- gaseous Sb(OMe), name: methoxoantimony: ωB97M-V//ωB97X-D3(BJ) ground-state spin multiplicity 3
- gaseous Ru(MeCp)2: ωB97M-V//PBE0-D3(BJ) ground-state spin multiplicity 1
- gaseous Fe(CO)3(CNMe), name: tricarbonyl(methyl isocyanide)iron: ωB97M-V//ωB97X-D3(BJ) (remark: a ground state's spin is unsure) ground-state spin multiplicity 3
- gaseous In(tBu)2⁺, cation of: bis(tert-butyl)indium: ωB97M-V//ωB97X-D3(BJ) ground-state spin multiplicity 1
- gaseous IrF6: ωB97M-V//ωB97X-D3(BJ) ground-state spin multiplicity 4
- gaseous AsH2⁻, anion of: arsenic dihydride: ωB97M-V//ωB97X-D3(BJ) ground-state spin multiplicity 1
- gaseous iPr⁻, anion of: isopropyl radical: ωB97M-V//ωB97X-D3(BJ) (remark: more diffuse functions might bind the anion more; the ion is at best metastable) ground-state spin multiplicity 1
- gaseous Hf(NMe2)(OH)2⁻, anion of: (dimethylamido)dihydroxohafnium: ωB97M-V//ωB97X-D3(BJ) ground-state spin multiplicity 1